Simulation summary

Task: estimate the DFT-PBE result for a silicon-on-gallium substitution (Si_{Ga}) in CuPt-ordered GaInAs2 (R3m, No. 160) (+0.8% biaxial strain in the (0001) plane (cubic {111}), 1 in 7 substituted).
Answer: cell length a 4.257 Å, unit-cell parameter c 20.65 Å, average bond length at the dopant site (4 nearest neighbors) 2.472 Å and relative change in mean atomic volume -0.083 %

Q: What does DFT-PBEsol give for Pb7La3 (Cmmm, No. 65)?
A: The cell length a is 4.729 Å, the lattice parameter b is 25.94 Å, the unit-cell parameter c is 4.811 Å, the D_calc is 10.51 g/cm3, the average nearest-neighbor distance is 3.332 Å and the shortest interatomic distance d_min is 3.243 Å.